First-principles data

Cl6Na2Pd in #148, ultrathin sheet, 2 layers; DFT-PBEsol; electron affinity 5.91 eV
AtNaO6Sr2 in #225; DFT-PBEsol (remark: doubtful); hole mass (harmonic mean over directions) 1.346 m_e
Ag2CuPSe4 in #82, Ge-on-P substitution, 1 in 5; DFT-PBEsol; computed gap between filled and empty levels 0.000 eV
Ag3Al4Ba2Ga in #115; BEEF-vdW; density of states within about 0.4 eV of the Fermi level 0.588 states/eV per atom
Se8TaZr3 in #12; TM; density of states within about 0.4 eV of the Fermi level 0.322 states/eV per atom
I3Rb in #62; DFT-HSE06; computed widest gap near the Fermi level 2.707 eV; computed gap between filled and empty levels 2.707 eV
ordered Ta0.75Nb0.25Ru3 in #229; DFT-r2SCAN; formation energy -0.19 eV per atom
Cl2O2Os in #139, ultrathin sheet, 3 layers; r2SCAN+D3(BJ)-ATM (remark: doubtful); work function 7.04 eV
AlTi4 (100) surface in #74, 8.8 Å film; DFT-HSE06 (remark: doubtful: it includes the strain energy of another functional's geometry); surface energy 2.15 J/m²
ordered CdS0.5Te0.5 (010) surface in #26, 7.5 Å film; DFT (LDA); electron affinity 4.48 eV
Hg4S2SeTe in I-42m, neutral Te vacancy, 32-atom cell, from the pure elements; TM (remark: doubtful: it includes the strain energy of another functional's geometry); formation energy 1.16 eV
ordered In0.4Ga0.6N in #44, Cd-on-Ga substitution (site 2 of 2), 1 in 9; DFT-r2SCAN (remark: doubtful: the moment doesn't fit the electron count, so bands are partly filled on this k-mesh); net spin moment of the cell 0.741 μB; largest spin moment on one atom 0.132 μB